* second transition state in the aqueous cleavage of the Ta-N bond of TaO(OH)2-NHTaO(OH)2 (a cluster model of the oxidised surface of a nitride of Ta) by F⁻, 3 further explicit waters, etchant at 1 mol/L, a path on which the metal first binds the new group; at this point: Ta-N breaks: ωB97M-V/SMD//B3LYP-D4 Ta-N Wiberg bond order (bond to the leaving group) 0.04, intrinsic atomic orbital charge on the central Ta 1.94 e, intrinsic atomic orbital charge on the leaving N -0.93 e
* the second transition state in the aqueous cleavage of the Ta-N bond of TaO(OH)2-NHTaO(OH)2 (a cluster model of the oxidised surface of a nitride of Ta) by H3PO4, 3 further explicit waters, etchant at 1 mol/L, a path on which the metal first binds the new group; at this point: Ta-N breaks: ωB97M-V/SMD//B3LYP-D4 Ta-N Wiberg bond order (bond to the leaving group) 0.07, intrinsic atomic orbital charge on the central Ta 2.02 e, intrinsic atomic orbital charge on the leaving N -0.92 e
* the first transition state in the aqueous cleavage of the Ta-N bond of TaO(OH)2-NHTaO(OH)2 (a cluster model of the oxidised surface of a nitride of Ta) by F⁻, 3 further explicit waters, etchant at 1 mol/L, a path on which the metal first binds the new group; at this point: Ta-F forms and H transfer: ωB97M-V/SMD//B3LYP-D4 Ta-N Wiberg bond order (bond to the leaving group) 0.44, intrinsic atomic orbital charge on the central Ta 1.89 e, intrinsic atomic orbital charge on the leaving N -0.96 e, Ta-F Wiberg bond order (forming bond) 0.06